[r2SCAN+rVV10] Pb2InTe2Br [P21/m], (100) surface: ionisation energy = 5.17 eV
[DFT (r2SCAN)] sodium lanthanum titanium oxide NaLaTi2O6 [R32, #155]: enthalpy of formation = -3.31 eV/atom